First-principles data

hydroxylated wurtzite ZnO(10-10) (OH_t 3.0 nm⁻², OH_br 3.0 nm⁻², H2O 3.0 nm⁻²), Cl atom (in ClH2Si; bonded to Si) of the adsorbed product of the step O-H* + SiH2Cl2 → O-SiH2Cl* + HCl, coverage 0.75 per nm² by r²SCAN ΔSCF on r²SCAN+rVV10 geometries (remark: not checked against measurements; the product may have lower forms) → Cl 2p3/2 BE shift (reference: Cl attached to Si in SiH2Cl2 vapor) -1.95 eV, initial-state contribution to the chlorine 2p3/2 chemical shift from chlorine bonded to silicon in SiH2Cl2 vapour -0.73 eV, final-state term of ΔBE(Cl 2p3/2) vs. gas-phase SiH2Cl2 (reference Cl bonded to Si) -1.22 eV
OH/H-terminated Ge(100)-(2×1) (one of each per dimer, all OH on the same side of the dimer row), Cl atom (in Cl3Hf; bonded to Hf; one of 3 alike) of reacted HfCl4 (split into Cl3HHfO (with OH from the slab, on O) and Cl (on Ge)), coverage 0.78 per nm² by r²SCAN ΔSCF on r²SCAN+rVV10 geometries (remark: not checked against measurements; other products may be lower) → Cl 2p3/2 BE shift (reference: Cl attached to Hf in HfCl4 vapor) -2.47 eV, initial-state contribution to the chlorine 2p3/2 chemical shift from chlorine bonded to hafnium in HfCl4 vapour -1.29 eV, final-state term of ΔBE(Cl 2p3/2) vs. gas-phase HfCl4 (reference Cl bonded to Hf) -1.18 eV
pristine α-Al2O3(0001), Cl atom (in C2H6ClSi; bonded to Si) of reacted SiMe2Cl2 (split into C2H6ClSi (on O) and Cl (on Al)), coverage 0.73 per nm² by PBEsol ΔSCF on r²SCAN+rVV10 geometries (remark: not checked against measurements; other products may be lower) → core-level Cl 2p3/2 binding-energy shift (relative to Cl bonded to Si in gaseous SiMe2Cl2) -1.51 eV
(101) surface of α-cristobalite SiO2 with a single-silanol density of 4.9 nm⁻², Cl atom (in CH3AlClO3; bonded to Al; accepting an H bond from O) of the adsorbed product of the step O-AlMeCl* + O3 → O-AlCl(CH2-OOOH)* (earlier: AlMe2Cl monomer binds at O-H and loses Me as CH4), coverage 0.61 per nm² by r²SCAN ΔSCF on r²SCAN+rVV10 geometries (remark: not checked against measurements; the product may have lower forms) → Cl 2p3/2 CLS relative to Cl bonded to Al in gas-phase dimethylaluminium chloride -0.44 eV, initial-state part of the Cl 2p3/2 shift (relative to Cl bonded to Al in gaseous AlMe2Cl) 0.22 eV, final-state (screening) part of the Cl 2p3/2 shift (relative to Cl bonded to Al in gaseous AlMe2Cl) -0.66 eV
OH/H-terminated Si(100)-(2×1) (one of each per dimer, all OH on the same side of the dimer row), Cl atom (in Cl3Ge; bonded to Ge; accepting an H bond from O; one of 3 alike) of reacted GeCl4 (split into Cl3Ge (on Si) and Cl (on Si)), coverage 0.85 per nm² by HSE06 ΔSCF on r²SCAN+rVV10 geometries (remark: not checked against measurements; the surface is metastable, as it has a lower form; includes a rearrangement of the slab; other products may be lower) → Cl 2p3/2 BE shift (reference: Cl attached to Ge in GeCl4 vapor) -2.76 eV
hydroxylated m-HfO2(-111) with terminal and bridging OH coverages of 2.3 and 2.3 nm⁻², Cl atom (bonded to In) of intact adsorbed InCl3, coverage 0.76 per nm² by r²SCAN ΔSCF on r²SCAN+rVV10 geometries (remark: not checked against measurements) → Cl 2p3/2 BE shift (reference: Cl attached to In in InCl3 vapor) -2.51 eV, initial-state contribution to the chlorine 2p3/2 chemical shift from chlorine bonded to indium in InCl3 vapour -1.52 eV, final-state term of ΔBE(Cl 2p3/2) vs. gas-phase InCl3 (reference Cl bonded to In) -0.99 eV
clean W(110), Cl atom (in Cl3W; bonded to W, and to 2 W of the surface) of the adsorbed product of the step WCl4* → WCl3* + Cl* (earlier: WCl5 dissociates at its bond to Cl), coverage 0.88 per nm² by RPBE ΔSCF on r²SCAN+rVV10 geometries (remark: not checked against measurements; the product may have lower forms) → BE(Cl 2p3/2) + Φ(adsorbate-free surface) − BE(Cl 2p3/2, Cl bonded to H in HCl gas) -3.18 eV
fluorinated (111) surface of cubic bixbyite Y2O3 with 3.1 bridging F atoms per nm², Cl atom (bonded to 2 Y of the surface) of reacted SiMe3Cl (split into C3H9Si (on O) and Cl (on Y)), coverage 0.52 per nm² by r²SCAN ΔSCF on r²SCAN+rVV10 geometries (remark: not checked against measurements; other products may be lower) → Cl 2p3/2 XPS chemical shift from Cl bound to Si in gas-phase chlorotrimethylsilane (TMSCl) -2.39 eV, initial-state part of the Cl 2p3/2 shift (relative to Cl bonded to Si in gaseous SiMe3Cl) -1.02 eV, final-state (screening) part of the Cl 2p3/2 shift (relative to Cl bonded to Si in gaseous SiMe3Cl) -1.37 eV
zinc-blende ZnS(110), with one H2S for each top Zn, a third of them split into SH and H, Cl atom (in Cl3Ti; bonded to Ti; one of 3 alike) of the adsorbed product of the step S-H* + TiCl4 → S-TiCl3* + HCl, coverage 0.82 per nm² by HSE06 ΔSCF on r²SCAN+rVV10 geometries (remark: not checked against measurements; the surface is metastable, as it has a lower form; the product may have lower forms) → Cl 2p3/2 BE shift (reference: Cl attached to Ti in TiCl4 vapor) -2.13 eV